DFT results

GGA-PBEsol run on NbAg [P4/mmm], fixed NbRu cell finished: mean density of states in a window of roughly ±0.2 eV centred on EF = 1.043 states/eV per atom, elastic constant C11 = 207.3 GPa, elastic constant C12 = 247.7 GPa, elastic constant C13 = 320.4 GPa, elastic constant C33 = 246.3 GPa, elastic constant C44 = 134.7 GPa
revPBE run on PtCoO₂ delafossite (remark: doubtful) finished: mean density of states in a window of roughly ±0.2 eV centred on EF = 0.146 states/eV per atom
LDA run on MgCuO₂ [Amm2], fixed MgSnO₂ cell finished: mean density of states in a window of roughly ±0.2 eV centred on EF = 0.745 states/eV per atom, ⟨vF⟩ = 2.149 10⁵ m/s, largest on-site spin moment = 0.001 μ_B
WC run on Au2InSn [P4/mmm] (remark: doubtful) finished: mean density of states in a window of roughly ±0.2 eV centred on EF = 0.338 states/eV per atom
PW91 run on VTiCN [P4/mmm], uniaxial [001] strain of +1% finished: mean density of states in a window of roughly ±0.2 eV centred on EF = 0.545 states/eV per atom, ⟨vF⟩ = 4.809 10⁵ m/s
TPSS run on rock salt scandium nitride finished: mean density of states in a window of roughly ±0.2 eV centred on EF = 0.018 states/eV per atom
r²SCAN run on AlBNAs [Cm], fixed AlBNP cell finished: mean density of states in a window of roughly ±0.2 eV centred on EF = 0.102 states/eV per atom
GGA-PBEsol run on Hf₂WMoN₄ [C2/m], at 4.5 GPa finished: mean density of states in a window of roughly ±0.2 eV centred on EF = 0.237 states/eV per atom